Computed values

Crystal; Case; Method; Remark; Effective correlation energy U [eV]
N on O's site in amorphous InGaZnO4 (cooled at 3 K/ps); at an O site originally bonded to Ga at 1.85 Å, Zn at 2.03 Å, Zn at 2.07 Å, Zn at 2.09 Å; hybrid DFT (HSE06); "a learned potential made the glass; not checked against measurements, and a related check on crystals missed; a single hole may be bound too weakly; one site in one model; includes a lasting rearrangement of the glass"; -0.45